Calculated properties

[RPBE//rev-vdW-DF2] SiBr2CH3* → SiBrCH3* + Br* on Mo(110) (remark: a reactant or product has no intact minimum; further bonds break past the saddle): barrier height from the adsorbed reactant to the transition state = 0.10 eV
[RPBE//rev-vdW-DF2] NH3(ads) → NH2(ads) + H(ads) on HfSi(210) (Si termination, b < c < a setting): barrier height from the adsorbed reactant to the transition state = 1.27 eV, saddle-point energy with respect to the gaseous reactant = 0.38 eV
[r2SCAN+rVV10//rev-vdW-DF2] surface reaction SiClF3_ads → SiClF2_ads + F_ads on NiSi(010) terminated by both Ni and Si atoms (axis convention b < a < c) (remark: the same calculation in rev-vdW-DF2 missed its lab check): barrier height from the adsorbed reactant to the transition state = 0.73 eV, saddle-point energy with respect to the gaseous reactant = 0.41 eV
[RPBE//rev-vdW-DF2] the reaction CH3CH2C* → CH3CHC* + H* on Si-terminated hexagonal MoSi2(10-11): barrier height from the adsorbed reactant to the transition state = 0.48 eV
[rev-vdW-DF2] reaction Ru(cymene)(chd)* → Ru(cyclo[C(C(CH3)2)CHCHC(CH3)CHCH])(chd)* + H* on Ru(0001), chd: 1,3-cyclohexadiene, cymene: p-cymene (remark: this method missed its lab check): barrier height from the adsorbed reactant to the transition state = 0.25 eV, saddle-point energy with respect to the gaseous reactant = -1.58 eV
[rev-vdW-DF2] reaction Ti(Cp)* → Ti(cyclo[CCHCHCHCH])* + H* on N/Ti-terminated TiN(100) (remark: this method missed its lab check): barrier height from the adsorbed reactant to the transition state = 1.42 eV
[rev-vdW-DF2] Al(CH3)2BrCl* dissociation into Al(CH3)BrCl* and CH3* on the Al/Sc-terminated Al3Sc(111) surface (remark: this method missed its lab check; only an estimate, as no saddle converged): barrier height from the adsorbed reactant to the transition state = 0.59 eV
[RPBE//rev-vdW-DF2] surface reaction CH3OH_ads → CH3_ads + OH_ads on Al3Ti(110), Al termination: barrier height from the adsorbed reactant to the transition state = 1.15 eV, saddle-point energy with respect to the gaseous reactant = 0.90 eV
[RPBE//rev-vdW-DF2] CHOH* → HCO* + H* on W(110): barrier height from the adsorbed reactant to the transition state = 0.62 eV
[RPBE//rev-vdW-DF2] surface decomposition of CH3C(CH2)N* to CH2C(CH2)N* + H* on the Al termination of θ-CuAl2(001) (remark: the surface itself rearranges): barrier height from the adsorbed reactant to the transition state = 1.13 eV
[r2SCAN+rVV10//rev-vdW-DF2] Al(CH3)3Cl* → Al(CH3)3* + Cl* on Co(0001) (remark: the same calculation in rev-vdW-DF2 missed its lab check; a bond is so stretched that an adsorbate may be little more than its pieces; only an estimate, as no saddle converged; a reactant or product has no intact minimum): barrier height from the adsorbed reactant to the transition state = 0.23 eV
[optB88-vdW//rev-vdW-DF2] reaction cyclo[C(CH3)(O)CHCHCHCH]* → (MeCp)* + O* on Rh(211) (remark: the same calculation in rev-vdW-DF2 missed its lab check): barrier height from the adsorbed reactant to the transition state = 0.42 eV
[rev-vdW-DF2] bond scission in adsorbed NHN yielding NH* + N* on the Hf/N termination of HfN(100) (remark: this method missed its lab check; the program warned about an electronic state; only an estimate, as no saddle converged): barrier height from the adsorbed reactant to the transition state = 1.21 eV
[rev-vdW-DF2] RuH2(PF3)3* → RuH(PF3)3* + H* on the Al-terminated RuAl(100) surface (remark: this method missed its lab check): barrier height from the adsorbed reactant to the transition state = 0.17 eV
[RPBE//rev-vdW-DF2] Si2H6* → 2 SiH3* on Si-terminated Mo3Si(110) (remark: an adsorbate has partly split; an earlier saddle may be higher): barrier height from the adsorbed reactant to the transition state = 0.11 eV
[optB88-vdW//rev-vdW-DF2] CH3C(O)O* → CH3CO* + O* on Ir(211) (remark: the same calculation in rev-vdW-DF2 missed its lab check): barrier height from the adsorbed reactant to the transition state = 1.29 eV